Compound & Symmetry & System & Theory & Remark & Result & experimental value \\
\hline
Al3Ag & C2/m & (010) surface plane, 7.4 Å film & DFT-PBE & - & mean distance to the closest neighbouring atom 2.766 Å; vertical distance between the film's topmost and bottommost nuclei 5.706 Å; shortest interatomic distance 2.728 Å & - \\
Ni2Co3Si10 & C2/m & - & MACE-MPA-0 (machine-learned potential) & - & Hill shear modulus 67.24 GPa; modulus of elasticity (Hill average) 180.3 GPa & - \\
ordered Sc0.5In0.5N & P4/mmm & (110) surface plane, 6.8 Å film & r2SCAN+rVV10 & - & surface formation energy 1.35 J/m^2 & - \\
wurtzite carborundum & - & In_Si defect, 1 in 18 & DFT-r2SCAN & - & lattice constant a 3.099 Å; lattice parameter c 5.108 Å; ⟨dNN⟩ (dopant site, 4-fold coordination) 2.140 Å; relative change in mean atomic volume 2.847 % & - \\
InGaAs2 & Cm & - & r2SCAN+D3(BJ) & - & theoretical E_gap 0.36 eV & Ga0.5In0.5As (alloy, F-43m): band gap 0.72 eV (polycrystal, 300 K, direct, n = 5e16 to 2.5e18 cm-3, photoconductivity) \\
skippenite (Bi2Se2Te) & R-3m & freestanding sheet, 1 layer & PET-MAD-S 1.6+D3(BJ) (machine-learned potential) & - & cleavage energy 0.34 J/m^2 & - \\
KBrF6 & R-3 & (11-20) surface, 11.3 Å film & DFT (LDA) & doubtful: it includes the strain energy of another functional's geometry & surface formation energy 0.18 J/m^2 & - \\
ordered MgSi0.5Ge0.5O3 & R3 & - & MACE-MPA-0 (machine-learned potential) & - & Hill shear modulus 105.6 GPa; modulus of elasticity (Hill average) 263.9 GPa; highest phonon frequency at q = 0 for the cell used in the calculation 712.5 cm^-1; mixing enthalpy with respect to R-3 MgGeO3 and R-3 MgSiO3 3.116 meV per atom; Hill-averaged Poisson ratio 0.250; longitudinal sound velocity vl (polycrystalline) 8.613 km/s & - \\
WTa & Cmme & (110) surface plane, 6.6 Å film & DFT-r2SCAN & - & mean distance to the closest neighbouring atom 2.656 Å; vertical distance between the film's topmost and bottommost nuclei 5.110 Å; shortest interatomic distance 2.591 Å & - \\
InAlSc4N6 & Pmmn & (010) surface plane, 9.4 Å film & DFT-PBE & - & surface formation energy 2.36 J/m^2 & - \\
ordered W0.5Mo0.5Se1.5Te0.5 & Pmc21 & - & DFT-PBE & - & hole conductivity effective mass (directional harmonic mean) 1.028 m0 & - \\
Mo3Ta3N4 & P4mm & (110) surface plane, 8.5 Å film & r2SCAN+rVV10 & doubtful: it includes the strain energy of another functional's geometry & surface formation energy 2.62 J/m^2 & - \\
B1 scandium(III) nitride & - & (001) surface plane, 6.8 Å film & r2SCAN+D3(BJ)-ATM & - & IP 3.61 eV & - \\
Al4Ga2As2PSb3 & Pm & - & r2SCAN+D3(BJ) & - & volume 25.2 Å^3/atom & - \\
ordered Sr0.5Ca0.5TiO3 & I-42m & (100) surface plane, 8.2 Å film & MACE-MPA-0 (machine-learned potential) & - & surface formation energy 0.93 J/m^2 & - \\
Al4CuRh & I422 & - & DFT (LDA) & - & volume 14.6 Å^3/atom & - \\
niobium monophosphide (NbP) & P-6m2 & (11-20) surface plane, 11.6 Å film & DFT (LDA) & - & electronic density of states near the Fermi level (within about 0.2 eV) 0.554 states/eV per atom & - \\
zinc-blende aluminum monophosphide & F-43m & (110) surface plane, 7.7 Å film & CHGNet 0.3.0 (machine-learned potential) & - & surface formation energy 0.53 J/m^2 & - \\
TaSi2C3 & P3m1 & Nb_Ta defect (site 2 of 2), 1 in 8 & r2SCAN+rVV10 & - & electronic density of states near the Fermi level (within about 0.4 eV) 0.192 states/eV per atom & - \\
LuInO3 & C2/m & (100) surface, 5.8 Å film & PBE+D4 & - & IP 5.97 eV & - \\
CaGe2 & P-3m1 & - & DFT-PBE & - & volume 23.7 Å^3/atom & - \\
ordered Ge0.375Si0.625 & Cm & neutral V_Si defect (site 4 of 5), 32-atom cell, Ge-rich & DFT-r2SCAN & doubtful: it includes the strain energy of another functional's geometry & defect formation enthalpy ΔHf 3.65 eV & - \\
NiCo & Pmmn & - & DFT-PBEsol & - & lattice constant a 2.453 Å; b lattice parameter 3.963 Å; lattice parameter c 4.273 Å; crystal density 9.404 g/cm3; mean distance to the closest neighbouring atom 2.437 Å; shortest interatomic distance 2.436 Å & - \\
L10 FeNi & - & (110) surface plane, 8.7 Å film & DFT-PBE & doubtful: it includes the strain energy of another functional's geometry & surface formation energy 2.37 J/m^2 & - \\